Simulation summary

| Compound | Space group | Case | Functional | Remark | Result |
|---|---|---|---|---|---|
| hexagonal InCd2Ni | P63/mmc | (11-20) face | RPBE | relaxed again to a volume 10% larger than its try's | energy of adsorption of CO (GGA-RPBE) -1.10 eV; energy of adsorption of COOH (GGA-RPBE) -0.35 eV; RPBE adsorption energy difference (CO minus COOH) -0.75 eV |
| rhombohedral In3Te4 | R-3m | (0001) face | RPBE | - | energy of adsorption of CO (GGA-RPBE) -0.01 eV; RPBE adsorption energy difference (CO minus COOH) -0.72 eV |
| tetragonal RhLaGe3 | I4mm | (001) face, slab: large | RPBE | - | energy of adsorption of CO (GGA-RPBE) -1.119 eV |
| triclinic Ag23Cu17 | P1 | - | RPBE | - | energy of adsorption of CO (GGA-RPBE) -0.66 eV; RPBE adsorption energy difference (CO minus COOH) -0.24 eV |
| As3Te4 | R-3m | (0001) surface | RPBE | - | energy of adsorption of CO (GGA-RPBE) -0.01 eV |
| tetragonal RhMg2 | I4/mmm | (110) face | RPBE | - | energy of adsorption of CO (GGA-RPBE) -1.96 eV |
| hexagonal Cu3Pt2Tb | P6/mmm | (0001) face | RPBE | - | energy of adsorption of CO (GGA-RPBE) -1.22 eV |
| cubic Ga2Ta3N | P4132 | (111) face, slab: large | RPBE | - | energy of adsorption of CO (GGA-RPBE) -1.69 eV |
| triclinic Ag19Cu21 | P1 | (001) face | RPBE | - | energy of adsorption of CO (GGA-RPBE) -0.49 eV; energy of adsorption of COOH (GGA-RPBE) 0.04 eV; RPBE adsorption energy difference (CO minus COOH) -0.53 eV |
| orthorhombic AlNi2Y2 | Immm | (013) face | RPBE | - | energy of adsorption of CO (GGA-RPBE) -2.52 eV |
| tetragonal Cu4SrP3 | P4/mmm | (102) face | RPBE | - | energy of adsorption of CO (GGA-RPBE) -0.48 eV |
| cubic Pt5Se8 | F-43m | - | RPBE | −1.54 eV on another face | energy of adsorption of CO (GGA-RPBE) -0.71 eV |
| BiTe | P-3m1 | (0001) surface | RPBE | - | energy of adsorption of CO (GGA-RPBE) 0.00 eV; energy of adsorption of COOH (GGA-RPBE) 1.27 eV; RPBE adsorption energy difference (CO minus COOH) -1.28 eV |
| orthorhombic IrNiSr | Imma | (001) face | RPBE | - | energy of adsorption of CO (GGA-RPBE) -2.94 eV |
| monoclinic Pd3YP2 | C2/m | (11-3) face | RPBE | - | energy of adsorption of CO (GGA-RPBE) -0.848 eV |
| rhombohedral Sn3Sb4 | R-3m | (0001) face | RPBE | relaxed again to a volume 9% larger than its try's | energy of adsorption of CO (GGA-RPBE) -0.01 eV; energy of adsorption of COOH (GGA-RPBE) 0.42 eV; RPBE adsorption energy difference (CO minus COOH) -0.43 eV |
| rhombohedral Bi3S4 | R-3m | (0001) face | RPBE | - | energy of adsorption of CO (GGA-RPBE) -0.01 eV; energy of adsorption of COOH (GGA-RPBE) 0.06 eV; RPBE adsorption energy difference (CO minus COOH) -0.07 eV |
| CaZr2Ir2 | I4/mmm | (001) surface | RPBE | - | energy of adsorption of CO (GGA-RPBE) -1.492 eV |
| orthorhombic AuRb3Si4 | Pmmn | (010) face | RPBE | relaxed again to a volume 9% larger than its try's | energy of adsorption of CO (GGA-RPBE) -0.26 eV |
| hexagonal BiAgBa | P63/mmc | - | RPBE | relaxed again to a volume 10% larger than its try's | energy of adsorption of CO (GGA-RPBE) -0.21 eV |
| orthorhombic BiNi2S | Pmma | (010) face | RPBE | - | energy of adsorption of CO (GGA-RPBE) -1.23 eV |
| Ti4ON | Cmmm | (021) surface | RPBE | - | energy of adsorption of CO (GGA-RPBE) -3.04 eV |
| NiIr3O6 | P2/m | (11-1) surface | RPBE | - | energy of adsorption of CO (GGA-RPBE) -1.902 eV |
| Hf3Ni4Ge4 | Immm | (011) surface | RPBE | - | energy of adsorption of CO (GGA-RPBE) -1.29 eV |